Computed values

| crystal | system | method | remark | TS Mo···Br distance (bond cleavage) [Å] | transition-state imaginary-mode wavenumber with immobile slab atoms, sign dropped [cm^-1] | net Bader charge of the adsorbate at the transition state [e] | ΔE$_{ZPE}$‡ for the forward reaction [eV] |
|---|---|---|---|---|---|---|---|
| splitting of surface-bound MoOBr$_4$ into surface-bound MoOBr$_3$ and one bromine adatom on the (001) face of beta-Mo$_2$N terminated by molybdenum and nitrogen | - | rev-vdW-DF2 | - | 3.10 | 38 | -1.40 | -0.01 |
| surface reaction MoO$_2$Br$_2$_ad → MoO$_2$Br_ad + Br_ad on Si-terminated MoSi$_2$(112) (tetragonal phase) in the presence of 12.1 coadsorbed O per nm² | simulation cell of 1.24 nm² in the surface plane | rev-vdW-DF2 | the layer has a lower arrangement that the search missed; the surface itself rearranges; the layer rearranges into a higher form than its reference, and a lower one may exist; may include a further rebuilding of the surface | 4.19 | 40 | -2.27 | 0.02 |